Computed values

bare Ru(0001), RuO4 adsorbed, 1.01 nm² cell by r²SCAN+rVV10 (remark: a lower, reacted state exists) -> molecular adsorption energy (negative if bound) -4.76 eV
bare (110) face of molybdenum, MoO2Cl2 adsorbed on a full inhibitor layer of thiophene (bound by thiophene → C4H4S*; 2.6 per nm²), 1.54 nm² supercell by r²SCAN+rVV10 (remark: not checked against measurements) -> molecular adsorption energy (negative if bound) -2.29 eV
OH-covered Cu2O(100) (5.6 bridging OH per nm²), a model for native Cu oxide, MoCl5 adsorbed on a full inhibitor layer of ethanol (bound by EtOH + OH* → C2H5O* + H2O; 5.6 per nm²), 1.43 nm² supercell by optB88-vdW//r²SCAN+rVV10 (remark: not checked against measurements; the adsorbed precursor is ionized, so this holds only at about one per cell) -> molecular adsorption energy (negative if bound) -1.08 eV
hydroxylated monoclinic ZrO2(-111) with 4.5 bridging OH nm⁻², tricarbonyl(trimethylenemethane)ruthenium adsorbed on a full inhibitor layer of trimethoxy(propyl)silane (bound by Si(nPr)(OMe)3 + H* → SiC5H13O2* + CH4O; 2.3 per nm²), 1.33 nm² supercell by r²SCAN+rVV10 (remark: not checked against measurements; includes a rearrangement of the surface) -> molecular adsorption energy (negative if bound) -0.52 eV
bare a-Al2O3, tetrakis(dimethylamido)hafnium adsorbed on a full inhibitor layer of (dimethylamino)trimethylsilane (bound by SiMe3(NMe2) → SiC4H12N* + CH3*; 0.9 per nm²), 1.11 nm² supercell by r²SCAN+rVV10 (remark: not checked against measurements; one patch of a glass that a learned potential made) -> molecular adsorption energy (negative if bound) -1.09 eV
bare Ge(100), with buckled dimers (p(2×2)), PH3 adsorbed, 1.28 nm² cell by rev-vdW-DF2//r²SCAN+rVV10 (remark: this method missed its lab check on desorption) -> molecular adsorption energy (negative if bound) -0.82 eV
a-SiO2 with a surface OH coverage of 4.1 per nm², tricarbonyl(trimethylenemethane)ruthenium adsorbed on a full inhibitor layer of (3-aminopropyl)triethoxysilane (bound by APTES + H* → SiC7H18NO2* + C2H6O; 1.4 per nm²), less one molecule per cell,, 1.45 nm² supercell by optB88-vdW//r²SCAN+rVV10 (remark: not checked against measurements; one patch of a glass that a learned potential made; the slab has a lower form) -> molecular adsorption energy (negative if bound) -0.98 eV
amorphous Si3N4 with 4.3×10¹⁴ cm⁻² NH2 and 4.3×10¹⁴ cm⁻² NH, (1-ethyl-1,4-cyclohexadiene)(ethylbenzene)ruthenium adsorbed on a full inhibitor layer of acetic acid (bound by AcOH + NH2* → C2H3O2* + NH3; 4.3 per nm²), less one molecule per cell,, 1.16 nm² supercell by HSE06-D3(BJ)//r²SCAN+rVV10 (remark: not checked against measurements; crowded by its periodic images; one patch of a glass that a learned potential made; the slab has a lower form) -> molecular adsorption energy (negative if bound) -1.01 eV
bare (111) face of copper, Hf(NO3)4 adsorbed on a full inhibitor layer of butanethiol (bound by BuSH → C4H9S* + ½ H2; 6.1 per nm²), less one molecule per cell,, 1.48 nm² supercell by r²SCAN+rVV10 (remark: not checked against measurements; the adsorbed precursor is ionized, so this holds only at about one per cell) -> molecular adsorption energy (negative if bound) -0.98 eV
bare (110) face of tungsten, trichloro(cyclopentadienyl)hafnium adsorbed on a full inhibitor layer of acetylacetone (enol) (bound by Hacac → C5H7O2* + ½ H2; 2.7 per nm²), less one molecule per cell,, 1.48 nm² supercell by r²SCAN+rVV10 (remark: not checked against measurements) -> molecular adsorption energy (negative if bound) -2.55 eV
OH/4H-SiC(0001) (one OH on every first-layer Si), (dimethylamino)trimethylsilane adsorbed, 0.98 nm² supercell by r²SCAN+rVV10 (remark: not checked against measurements; on the hexagonally stacked one of this polytype's two terraces) -> molecular adsorption energy (negative if bound) -0.64 eV
bare TiN(100), MoF6 adsorbed on a full inhibitor layer of 3-hexyne (bound by hexyne → C6H9* + ½ H2; 2.8 per nm²), less one molecule per cell,, 1.78 nm² cell by optB88-vdW//r²SCAN+rVV10 (remark: not checked against measurements; its electronic state is in doubt) -> molecular adsorption energy (negative if bound) -4.38 eV
a-HfO2 with a surface OH coverage of 6.7 per nm², tetrakis(dimethylamido)hafnium adsorbed on a full inhibitor layer of trimethoxy(propyl)silane (bound by Si(nPr)(OMe)3 + H* → SiC5H13O2* + CH4O; 2.5 per nm²), 1.19 nm² supercell by HSE06-D3(BJ)//r²SCAN+rVV10 (remark: not checked against measurements; one patch of a glass that a learned potential made) -> molecular adsorption energy (negative if bound) -0.70 eV
model Ru native oxide: disordered RuO2 overlayer on Ru(0001), 3.8 OH per nm², butanethiol adsorbed, 1.57 nm² supercell by RPBE//r²SCAN+rVV10 (remark: not checked against measurements; its electronic state is in doubt; one patch of a glass that a learned potential made) -> molecular adsorption energy (negative if bound) 0.05 eV
a-TiO2 with a surface OH coverage of 4.1 per nm², tricarbonyl(trimethylenemethane)ruthenium adsorbed, 1.46 nm² supercell by rev-vdW-DF2//r²SCAN+rVV10 (remark: not checked against measurements; one patch of a glass that a learned potential made) -> molecular adsorption energy (negative if bound) -0.67 eV
bare Ta(110), butanethiol adsorbed, 1.23 nm² cell by r²SCAN+rVV10 -> molecular adsorption energy (negative if bound) -2.08 eV
bare (111) face of platinum, MoO2Cl2 adsorbed on a full inhibitor layer of (dimethylamino)trimethylsilane (bound by SiMe3(NMe2) → SiC5H14N* + ½ H2; 1.8 per nm²), 1.67 nm² supercell by rev-vdW-DF2//r²SCAN+rVV10 (remark: not checked against measurements) -> molecular adsorption energy (negative if bound) -0.53 eV
amorphous Si2N2O (1.7 NH2/nm², 3.4 OH/nm², 3.4 NH/nm²), GeH4 adsorbed, 1.18 nm² supercell by optB88-vdW//r²SCAN+rVV10 (remark: not checked against measurements; one patch of a glass that a learned potential made; the slab has a lower form) -> molecular adsorption energy (negative if bound) -0.34 eV